{"compound": "Fe2Co3Pd", "space_group": "P4mm", "method": "DFT (PBEsol)", "lowest optical phonon frequency at Γ (imaginary shown as negative) [cm-1]": 103.6}
{"compound": "K2NaLiSSe", "space_group": "Pmm2", "method": "WC", "average volume per atom [Å^3/atom]": 24.9}
{"compound": "GaB₂P₃", "space_group": "P3m1", "system": "+1.6% equibiaxial strain in (0001), other strain components zero", "method": "DFT (PBEsol)", "strain energy [meV per atom]": 6.048, "mean biaxial stress (tension positive) [GPa]": 4.380}
{"compound": "GeAs2Te4", "space_group": "R-3m", "system": "-3.6% uniaxial strain along [1-100]", "method": "DFT-LDA", "strain energy [meV per atom]": 8.800, "uniaxial stress (+ tensile, − compressive) [GPa]": -2.904}
{"compound": "Ti2Co2Cu", "space_group": "Immm", "method": "DFT (PBEsol)", "lowest optical phonon frequency at Γ (imaginary shown as negative) [cm-1]": 100.5}
{"compound": "LaYSeTe", "space_group": "R3m", "method": "PET-MAD-S 1.6 (machine-learned potential)", "C44 [GPa]": 45.44, "polycrystalline Poisson's ratio ν (Hill average)": 0.312, "longitudinal wave speed cL in a polycrystal [km s⁻¹]": 3.995, "polycrystalline shear wave velocity [km s⁻¹]": 2.088, "Debye temperature derived from elastic moduli [K]": 226.8}
{"compound": "Sr5CaAg4Zn2", "space_group": "C2/m", "method": "r2SCAN meta-GGA", "remark": "without LO-TO splitting", "top zone-centre optical mode [cm-1]": 154}
{"compound": "MgHg₂Be₂S₅", "space_group": "Imm2", "method": "r2SCAN+SOC", "formation enthalpy [eV atom⁻¹]": -0.84}
{"compound": "Mo₃S₄Se₂", "space_group": "Cm", "method": "vdW-DF-cx", "DOS near EF (about ±0.2 eV) [states/eV per atom]": 0.415}
{"compound": "Ti₃Ru₂PtFe₃Al₃", "space_group": "Imm2", "method": "r2SCAN meta-GGA", "K0 [GPa]": 213}
{"compound": "BiGaS₃", "space_group": "P2₁/m", "method": "DFT (PBEsol)", "average electron effective mass [m_e]": 0.36}
{"compound": "Pb4SSe2Te", "space_group": "P4/mmm", "system": "-0.5% biaxial strain in the (001) plane", "method": "DFT-LDA", "average volume per atom [Å^3/atom]": 27.5}
{"compound": "Ca₄In", "space_group": "I4/m", "method": "DFT (PBEsol)", "C44 [GPa]": 19.29, "polycrystalline Poisson's ratio ν (Hill average)": 0.329, "longitudinal wave speed cL in a polycrystal [km s⁻¹]": 3.650, "polycrystalline shear wave velocity [km s⁻¹]": 1.845, "Debye temperature derived from elastic moduli [K]": 187.8}
{"compound": "TiCr₅", "space_group": "C2/m", "method": "r2SCAN meta-GGA", "formation enthalpy [eV atom⁻¹]": 0.24}
{"compound": "SrCaCdI₆", "space_group": "P312", "method": "HSE06+BSE", "binding energy E_bind of the lowest momentum-direct exciton [eV]": 0.597, "lowest optically allowed excitonic transition energy [eV]": 2.954, "refractive index n at 589 nm with electron-hole interaction": 2.198}
{"compound": "V₄WCr", "space_group": "P4/mmm", "method": "SevenNet-l3i5 (machine-learned potential)", "remark": "without LO-TO splitting", "top zone-centre optical mode [cm-1]": 287}